First-principles data

formula & space group & case & functional & result \\
\hline
ZnIn₂SnO₆ & R3, No. 146 & Co substitutional on In (Co_In) & r2SCAN, against HSE06's band edges & E_C − E_D 1.36 eV; acceptor transition level relative to the valence band maximum 2.76 eV; min(E_T − E_V, E_C − E_T) for the deepest defect level 1.36 eV \\
AuInTe₂ & I4̄2d, No. 122 & - & r2SCAN+rVV10 & density 7.18 g cm⁻³; formation energy ΔE_cp relative to the most competing phases 41 meV per atom; E_coh 3.11 eV atom⁻¹ \\
Ag2Zn2Mo3O12 & P1 & gap: HSE06, wavelength: 589, thickness: 500 & r2SCAN+U with independent particles and HSE06's gap, at long wavelengths & index of refraction n(λ → ∞) at the independent-particle level 2.08; IPA birefringence Δn(0) in the static limit 0.033 \\
CaCu2Si & P63/mmc & - & DFT (r2SCAN) & G-modulus 44 GPa; modulus of elasticity 110 GPa \\
cubic pyrochlore Ca₂Ta₂O₇ & - & Cu in an interstitial position (Cuᵢ) & the study of a defect (r2SCAN, against HSE06's band edges, with one trapped carrier's self-interaction removed) & defect formation enthalpy at mid-gap E_F under the growth conditions most favourable to the defect 2.14 eV; mid-gap formation enthalpy ΔH_f of the Cu interstitial (Δμ_Cu = 0 relative to the element) 2.14 eV \\
(011)-oriented OsBe₇Ge₈As₁₆ surface & P1, No. 1 & - & DFT (r2SCAN) & specific surface energy 0.76 J/m2 \\
Mg2ZrO4 & C2/m & interstitial Cu & the study of a defect (r2SCAN, against HSE06's band edges) & defect formation enthalpy at mid-gap E_F under the growth conditions most favourable to the defect 1.31 eV; mid-gap formation enthalpy ΔH_f of the Cu interstitial (Δμ_Cu = 0 relative to the element) 1.31 eV \\
merenskyite (PdTe₂) & - & - & r2SCAN+rVV10 & exfoliation energy 39.2 meV/Å² \\
Ca₂ZnN & Cmcm, No. 63 & - & DFT (r2SCAN) & net spin moment 0.00 μB per atom \\
La₆CoPb₂ & Amm2, No. 38 & - & DFT (r2SCAN) & formation enthalpy -0.43 eV atom⁻¹ \\
ordered K₀.₅Li₀.₅F & P4/nmm, No. 129 & - & r2SCAN+rVV10 & mean atomic volume 12.9 Å^3/atom \\
ZrPtAl & P6̄2m, No. 189 & - & DFT (r2SCAN) & density 9.78 g cm⁻³; formation energy ΔE_cp relative to the most competing phases -74 meV per atom; E_coh 6.13 eV atom⁻¹; total density of states (TDOS) at E_F 0.64 per eV per atom \\